Calculated properties

Y₃ThH₆ (space group R3̄m) by r2SCANh → calculated E_gap 0.00 eV
Ge2S5 (space group P-421c), no spin by r2SCAN+rVV10 → calculated E_gap 2.26 eV
Mn₄O₇ (space group P1̄) by r2SCAN+U → calculated E_gap 1.26 eV
PtVSbS₆ (space group P2/m) by HSE06+D3 → calculated E_gap 1.20 eV
Ca₄HfSi₄O₁₄·5H₂O (space group P1) by r2SCANh → calculated E_gap 5.93 eV
Be₄AlO₄N (space group P3m1) by DFT-HSE06 → calculated E_gap 6.70 eV
Ti₄Cr₂AlSn (space group I4̄2d) by DFT-r2SCAN → calculated E_gap 0.00 eV
W₂Au₃P₅ (space group P2₁/m) by r2SCAN+rVV10 → calculated E_gap 0.00 eV
CuAsF₅ (space group P1̄) by r2SCAN+rVV10 → calculated E_gap 2.09 eV
Ag5SbPON (space group Pmma) by r2SCAN+rVV10 → calculated E_gap 0.00 eV
Si₃O₄N₂H₂ (space group Cc) by r2SCAN+rVV10 → calculated E_gap 5.17 eV
BaMgZrTe₄ (space group I4̄) by DD-r2SCANH with spin-orbit coupling → calculated E_gap 2.26 eV